Task: estimate the r2SCAN+rVV10 result for the reaction [C6H5N]H* + LaCp3 → [C6H5N]La(C5H5)2* + CpH (LaCp3 = tris(cyclopentadienyl)lanthanum) at a full inhibitor layer of aniline (bound by aniline → C6H6N* + ½ H2; 2.7 per nm²) on clean W(110) (1.48 nm² cell).
Answer: reacting H-C distance at the transition state 1.25 Å, reacting La-N distance at the transition state 2.80 Å, reacting N-H distance at the transition state 1.62 Å, reacting La-C distance at the transition state (shortest of 5) 2.93 Å and reacting La-C distance at the transition state (longest of 5) 3.11 Å

Q: What does r2SCAN+rVV10 give for the reaction O-H* + Y(MeCp)3 → O-Y(MeCp)2* + MeCpH (Y(MeCp)3 = tris(methylcyclopentadienyl)yttrium) at a full inhibitor layer of (dimethylamino)trimethylsilane (bound by SiMe3(NMe2) + H* → SiC3H9* + C2H7N; 2.5 per nm²) on amorphous HfO2 with 6.7 OH per nm² (1.19 nm² cell) (remark: a surface atom is drawn up, over an unknown barrier; an unconfirmed saddle; one patch of a glass that a learned potential made)?
A: The reacting H-C distance at the transition state is 1.31 Å, the reacting Y-O distance at the transition state is 2.26 Å, the reacting O-H distance at the transition state is 1.40 Å, the reacting Y-C distance at the transition state (shortest of 5) is 2.87 Å and the reacting Y-C distance at the transition state (longest of 5) is 3.17 Å.

Q: What does r2SCAN+rVV10 give for the reaction [C6H5N]H* + Ru(EtCp)2 → [C6H5N]Ru(EtCp)* + EtCpH (Ru(EtCp)2 = bis(ethylcyclopentadienyl)ruthenium) at a full inhibitor layer of aniline (bound by aniline + OH* → C6H6N* + H2O; 4.3 per nm²), less one molecule per cell, on amorphous InGaZnO4 with 6.9 OH/nm² (1.16 nm² cell) (remark: one patch of a glass that a learned potential made; the slab has a lower form)?
A: The reacting H-C distance at the transition state is 1.38 Å, the reacting Ru-N distance at the transition state is 2.24 Å, the reacting N-H distance at the transition state is 1.28 Å, the reacting Ru-C distance at the transition state (shortest of 5) is 2.14 Å and the reacting Ru-C distance at the transition state (longest of 5) is 2.76 Å.

Q: What does r2SCAN+rVV10 give for the reaction O-H* + Ru(EtCp)2 → O-Ru(EtCp)* + EtCpH (Ru(EtCp)2 = bis(ethylcyclopentadienyl)ruthenium) at a full inhibitor layer of 3-hexyne (bound by hexyne + H* → C6H11*; 2.7 per nm²), less one molecule per cell, on amorphous MoO3 with 4.1 × 10¹⁴ OH/cm² (model of Mo native oxide) (1.46 nm² cell) (remark: an unconfirmed saddle; one patch of a glass that a learned potential made)?
A: The reacting H-C distance at the transition state is 1.45 Å, the reacting Ru-O distance at the transition state is 2.04 Å, the reacting O-H distance at the transition state is 1.18 Å, the reacting Ru-C distance at the transition state (shortest of 5) is 2.26 Å and the reacting Ru-C distance at the transition state (longest of 5) is 3.30 Å.

Q: What does r2SCAN+rVV10 give for the reaction [C6H5N]H* + ZnEt2 → [C6H5N]ZnEt* + C2H6 (ZnEt2 = diethylzinc) at a full inhibitor layer of aniline (bound by aniline → C6H6N* + ½ H2; 4.5 per nm²), less one molecule per cell, on bare TiN(100) (1.78 nm² cell)?
A: The reacting H-C distance at the transition state is 1.61 Å, the reacting Zn-N distance at the transition state is 2.23 Å, the reacting N-H distance at the transition state is 1.21 Å and the reacting Zn-C distance at the transition state is 2.14 Å.

Task: estimate the r2SCAN+rVV10 result for the reaction O-H* + Ru(EtCp)2 → O-Ru(EtCp)* + EtCpH (Ru(EtCp)2 = bis(ethylcyclopentadienyl)ruthenium) at a full inhibitor layer of aniline (bound by aniline + OH* → C6H6N* + H2O; 3.3 per nm²), less one molecule per cell, on (0001)-oriented hexagonal La2O3 with a hydroxyl-terminated surface carrying 10.0 OH sites per nm² (1.20 nm² cell) (remark: the slab has a lower form; the surface has many forms, and lower ones may exist).
Answer: reacting H-C distance at the transition state 1.31 Å, reacting Ru-O distance at the transition state 2.06 Å, reacting O-H distance at the transition state 1.33 Å, reacting Ru-C distance at the transition state (shortest of 5) 2.23 Å and reacting Ru-C distance at the transition state (longest of 5) 3.27 Å